Q: What does PBEsol give for TaRu5 (P-62m, no. 189)?
A: The ρλ along the c-axis is 6.202 10⁻¹⁶ Ω m².

Q: What does r2SCAN-L give for Al5As2Sb3 (I-4m2) (remark: doubtful: it includes the strain energy of another functional's geometry)?
A: The formation energy is -0.38 eV atom⁻¹.

Q: What does r2SCAN give for HgSnSTe (C2/m, no. 12)?
A: The V/N is 26.9 Å³/atom.

Task: estimate the CHGNet 0.3.0 (machine-learned potential) result for YRhIn2 (Cmcm) (+1.6% biaxial strain in the (100) plane).
Answer: softest optical mode frequency at q = 0 (negative if unstable) 41.04 1/cm

Q: What does PBEsol give for Ba2GaAl (R3m, no. 160) (biaxially strained by +3% in the (0001) plane)?
A: The V/N is 40.4 Å³/atom.

Task: estimate the PET-OMAD-S (machine-learned potential) result for Al4PAs2Sb (I-4, no. 82).
Answer: V/N 23.6 Å³/atom

Q: What does vdW-DF2 give for YZrPtPd (F-43m) (remark: without LO-TO splitting)?
A: The top zone-centre optical mode is 162 1/cm.

Task: estimate the PBEsol result for Mg2ZnO3 (Cc, no. 9) (biaxially strained by -1.2% in the (001) plane).
Answer: E(ε) − E(0) 2.682 meV/atom and average in-plane normal stress (+ tensile, − compressive) -3.053 GPa

Task: estimate the r2SCAN result for Na2HgSiS2Se2 (C2, no. 5).
Answer: softest optical mode frequency at q = 0 (negative if unstable) 42.15 1/cm, relative permittivity ε_r (electronic contribution, averaged over directions) 5.542 and directionally averaged long-wavelength refractive index 2.354

Q: What does MACE-MPA-0+D3(BJ) (machine-learned potential) give for SrCaSc4O8 (F-43m, no. 216)?
A: The bulk modulus B is 132 GPa.

Task: estimate the HSE06 result for Ba4S3Te (Pmmm, no. 47).
Answer: formation energy -2.21 eV atom⁻¹

Q: What does HISS+SOC give for ZnPb2Se3 (P-3m1, no. 164) (remark: doubtful: the gap is so narrow that the bands may be crossed or inverted)?
A: The calculated electronic band gap is 0.14 eV.

Task: estimate the PBEsol result for CsNaPbF6 (P312, no. 149).
Answer: softest optical mode frequency at q = 0 (negative if unstable) 49.81 1/cm, relative permittivity ε_r (electronic contribution, averaged over directions) 2.052, directionally averaged long-wavelength refractive index 1.433 and extraordinary minus ordinary refractive index -0.006

Task: estimate the TM result for RhCoPd2As2 (P-4m2, no. 115).
Answer: DOS within ~0.2 eV of E_F 0.183 states/eV per atom

Task: estimate the HISS result for Hf3ZrZn2In2 (I4mm, no. 107).
Answer: V/N 19.8 Å³/atom

Task: estimate the r2SCAN+SOC result for AgAuSn8 (C222, no. 21).
Answer: V/N 25.6 Å³/atom